{"formula": "rhombohedral GeMoTe3", "sg": "R-3, no. 148", "xc": "r2SCAN+rVV10", "DOS within ~0.2 eV of E_F [states/eV per atom]": 0.160, "spin polarisation near the Fermi level [%]": -4.56, "largest atomic spin magnetic moment [μB]": 2.527}
{"formula": "monoclinic AsTe2", "sg": "C2/m, no. 12", "xc": "r2SCAN+D3(BJ)", "remark": "without LO-TO splitting", "ω_max(Γ) [cm^-1]": 220}
{"formula": "skippenite (Bi2Se2Te)", "sg": "R-3m", "case": "-0.75% biaxial strain in the (0001) plane", "xc": "GFN1-xTB (tight binding)", "lowest zone-center optical phonon frequency (negative if imaginary) [cm^-1]": 51.21}
{"formula": "GaAlP2", "sg": "R3m", "case": "-0.75% biaxial strain in the (0001) plane", "xc": "DFT (PBEsol)", "energy relative to the unstrained structure [meV/atom]": 1.405, "avg. in-plane stress (+ = tension) [GPa]": -1.467}
{"formula": "triclinic AgYNa2I2Br4", "sg": "P1, no. 1", "xc": "MACE-MPA-0 (machine-learned potential)", "G_H [GPa]": 4.71, "Hill Young's modulus E_H [GPa]": 12.36, "highest zone-center phonon frequency of the computed cell [cm^-1]": 190.2, "ν (Hill average)": 0.312, "polycrystalline longitudinal elastic wave velocity v_l [km/s]": 2.124, "isotropic aggregate V_S [km/s]": 1.110}
{"formula": "cubic Fe7Mn", "sg": "Fm-3m, no. 225", "xc": "SevenNet-l3i5 (machine-learned potential)", "polycrystalline longitudinal elastic wave velocity v_l [km/s]": 4.784, "isotropic aggregate V_S [km/s]": 2.692, "θ_D from the mean sound velocity [K]": 403.7}
{"formula": "1T-NbSe2", "case": "uniaxial [1-100] strain of +1.5%", "xc": "vdW-DF-cx", "DOS within ~0.2 eV of E_F [states/eV per atom]": 0.612, "average band velocity magnitude at E_F [10⁵ m/s]": 4.474, "energy relative to the unstrained structure [meV/atom]": 1.866, "σ (uniaxial, tension positive) [GPa]": 1.641}
{"formula": "tetragonal PdCo2Mn", "sg": "P4mm, no. 99", "case": "at a pressure of 9 GPa", "xc": "DFT (PBEsol)", "net magnetic moment μ [μB per atom]": 1.76}